{"formula": "La2Y2BiSb", "sg": "Imma", "xc": "PBEsol", "density of states within about 0.4 eV of the Fermi level [states/eV per atom]": 1.124, "shear modulus (Hill average) [GPa]": 30.81, "Young's modulus (Hill average) [GPa]": 78.67, "highest zone-centre vibration of the computed cell [cm⁻¹]": 175.8, "energy of mixing from LaYBi and LaYSb in the P4/nmm structure [meV/atom]": 2.180, "Poisson's ratio (Hill average)": 0.277}